Simulation summary

[LDA (VWN)] ScSF [Pmmn]: calculated smallest direct gap = 1.986 eV
[r²SCAN] Ru2NiAl2 [I4mm]: lattice constant a = 2.955 Å, lattice constant c = 14.64 Å, density = 8.174 g/cm³, mean distance to the nearest neighbour = 2.535 Å, shortest distance from Ni to its first shell of neighbours = 2.498 Å, longest distance from Ni to its first shell of neighbours = 3.020 Å
[vdW-DF] Sr3Ga2S6 [I4/mmm]: density of states within about 0.4 eV of the Fermi level = 0.194 states/eV per atom
[PET-MAD-S 1.6 (machine-learned potential)] TiCuGa2 [Cmcm]: bulk modulus = 121 GPa
[BLYP] δ-Pd2Al3 [P-3m1], +3.38% shear strain between [0001] and [11-20]: density of states within about 0.2 eV of the Fermi level = 0.233 states/eV per atom
[GGA-PBEsol] Er3PbB [Pm-3m]: energy of formation = -0.38 eV per atom
[MACE-MPA-0 (machine-learned potential)] alpha-nickel molybdate, +2.4% biaxial strain in the (001) plane, other dimensions held: energy relative to the unstrained cell = 10.87 meV/atom, mean in-plane stress, positive in tension = 5.331 GPa
[GGA-PBEsol] CsNaVF2Br4 [I-4m2]: volume = 28.3 Å³ per atom
[HSE12] AlB3As4 [R3m], +1% uniaxial strain along [1-100]: calculated band gap = 0.91 eV
[r²SCAN] CaSbO3 [C2/m]: energy of formation = -2.23 eV per atom
[HSE] zinc-blende GaN [F-43m], -1.6% uniaxial strain along [110]: density = 6.167 g/cm³, mean distance to the nearest neighbour = 1.938 Å, shortest distance from N to its first shell of neighbours = 1.938 Å, longest distance from N to its first shell of neighbours = 1.946 Å, mean transverse strain = 0.387 % [observed: unstrained GaN (zincblende, F-43m): density 6.095 g/cm³]
[r²SCAN+rVV10] HfRh2P2 [P-3m1]: density of states within about 0.2 eV of the Fermi level = 0.437 states/eV per atom
[PBEsol+DMFT] 1T-VS2 [P-3m1], -0.5% biaxial strain in the (10-10) plane: largest lasting moment of a d shell in the paramagnet = 0.358 μB, largest instantaneous moment of a d shell = 1.819 μB, mass enhancement of the quasiparticles = 1.355
[rVV10] MgMnSi [P4/nmm], +2.4% uniaxial strain along [001], other dimensions held: net moment = 0.59 μB per atom
[HSE] ScNi4Zn [F-43m], +1.5% biaxial strain in the (001) plane: calculated band gap = 0.00 eV
[GGA-PBEsol] Ag2In4BiSbTe4 [C222]: volume = 34.1 Å³ per atom